LAK on r2SCAN geometries run on amorphous InGaZnO4 of low density (5.53 g/cm³), O atom (neighbours In at 2.06 Å (which has 6 O), In at 2.12 Å (5 O), In at 2.13 Å (6 O); 3.21 Å from the defect) at an O vacancy (charge +1; the missing O was bonded to 3 In and 1 Ga; nearest metals In at 1.7 Å, Ga at 2.0 Å, In at 2.5 Å, In at 2.5 Å and Zn at 3.3 Å) (remark: not checked against measurements; a learned potential made the glass; this form is never the stable one in HSE06) finished: isotropic ¹⁷O hyperfine coupling = -37.8 MHz, principal ¹⁷O hyperfine value (smallest in size) = -28.9 MHz, principal ¹⁷O hyperfine value (middle in size) = -29.3 MHz, principal ¹⁷O hyperfine value (largest in size) = -55.3 MHz
DFT (r2SCAN) run on amorphous Ga2O3, O atom (neighbours Ga at 1.86 Å (which has 5 O), Ga at 1.90 Å (4 O), Ga at 1.95 Å (4 O); 2.54 Å from the defect) at interstitial H (charge 0; as H on metal; nearest metals Ga at 1.8 Å, Ga at 2.3 Å, Ga at 2.7 Å, Ga at 3.0 Å and Ga at 3.0 Å) (remark: a learned potential made the glass; this form is never the stable one in HSE06) finished: isotropic ¹⁷O hyperfine coupling = -39.4 MHz, principal ¹⁷O hyperfine value (smallest in size) = -31.0 MHz, principal ¹⁷O hyperfine value (middle in size) = -31.3 MHz, principal ¹⁷O hyperfine value (largest in size) = -55.9 MHz
HSE06 on r2SCAN geometries run on amorphous oxide with a metal composition of In:Ga:Zn = 1:3:6, O atom (neighbours Ga at 1.85 Å (which has 4 O), Zn at 1.89 Å (2 O), Zn at 1.90 Å (4 O); 3.25 Å from the defect) at an O vacancy holding one H (charge 0; as H on metal; the missing O was bonded to 1 Ga and 3 Zn; nearest metals Zn at 1.6 Å, Zn at 1.7 Å, Zn at 1.8 Å, Zn at 3.5 Å and Zn at 3.5 Å) (remark: not checked against measurements; a learned potential made the glass; this form is never the stable one in HSE06) finished: isotropic ¹⁷O hyperfine coupling = -50.0 MHz, principal ¹⁷O hyperfine value (smallest in size) = -41.2 MHz, principal ¹⁷O hyperfine value (middle in size) = -42.0 MHz, principal ¹⁷O hyperfine value (largest in size) = -66.8 MHz
HSE06 on r2SCAN geometries run on amorphous In-Ga-Zn oxide (In:Ga:Zn = 2:1:3), O atom (neighbours Zn at 2.01 Å (which has 4 O), In at 2.18 Å (4 O), In at 2.22 Å (5 O), In at 2.25 Å (6 O); 3.3 Å from the defect) at an O vacancy (charge +1; the missing O was bonded to 2 In and 2 Zn; nearest metals Zn at 2.0 Å, In at 2.1 Å, In at 2.4 Å, Zn at 2.8 Å and In at 3.4 Å) (remark: not checked against measurements; a learned potential made the glass; it may ionize in a larger cell; this form is never the stable one in HSE06) finished: isotropic ¹⁷O hyperfine coupling = -125 MHz, principal ¹⁷O hyperfine value (smallest in size) = -114 MHz, principal ¹⁷O hyperfine value (middle in size) = -115 MHz, principal ¹⁷O hyperfine value (largest in size) = -147 MHz
LAK on r2SCAN geometries run on gallium zinc oxide (amorphous, 2 Ga per 1 Zn), O atom (neighbours Ga at 1.80 Å (which has 4 O), Zn at 1.90 Å (4 O), Ga at 1.98 Å (5 O); 2.53 Å from the defect) at an O vacancy (charge +1; the missing O was bonded to 3 Ga; nearest metals Ga at 1.5 Å, Ga at 2.0 Å, Ga at 2.9 Å, Zn at 3.4 Å and Ga at 3.5 Å) (remark: not checked against measurements; a learned potential made the glass; this form is never the stable one in HSE06) finished: isotropic ¹⁷O hyperfine coupling = -30.4 MHz, principal ¹⁷O hyperfine value (smallest in size) = -22.1 MHz, principal ¹⁷O hyperfine value (middle in size) = -22.5 MHz, principal ¹⁷O hyperfine value (largest in size) = -46.6 MHz
HSE06 on r2SCAN geometries run on amorphous oxide with a metal composition of In:Ga:Zn = 3:2:1, O atom (neighbours Ga at 1.87 Å (which has 5 O), Ga at 2.00 Å (5 O), In at 2.25 Å (6 O); 2.87 Å from the defect) at an O vacancy holding one H (charge 0; as H on metal; the missing O was bonded to 1 In, 1 Ga and 1 Zn; nearest metals Ga at 1.9 Å, In at 2.0 Å, Zn at 2.3 Å, In at 2.8 Å and Ga at 3.0 Å) (remark: not checked against measurements; a learned potential made the glass; it may ionize in a larger cell; this form is never the stable one in HSE06) finished: isotropic ¹⁷O hyperfine coupling = -41.4 MHz, principal ¹⁷O hyperfine value (smallest in size) = -34.8 MHz, principal ¹⁷O hyperfine value (middle in size) = -34.9 MHz, principal ¹⁷O hyperfine value (largest in size) = -54.5 MHz
HSE06 on r2SCAN geometries run on gallium zinc oxide (amorphous, 1 Ga per 1 Zn), O atom (neighbours Ga at 1.82 Å (which has 3 O), Zn at 1.88 Å (4 O), Zn at 1.93 Å (4 O); 3.35 Å from the defect) at an O vacancy (charge +1; the missing O was bonded to 2 Ga and 1 Zn; nearest metals Ga at 1.8 Å, Zn at 2.1 Å, Ga at 2.6 Å, Zn at 3.2 Å and Ga at 3.5 Å) (remark: not checked against measurements; a learned potential made the glass; this form is never the stable one in HSE06) finished: isotropic ¹⁷O hyperfine coupling = -49.4 MHz, principal ¹⁷O hyperfine value (smallest in size) = -37.5 MHz, principal ¹⁷O hyperfine value (middle in size) = -38.3 MHz, principal ¹⁷O hyperfine value (largest in size) = -72.4 MHz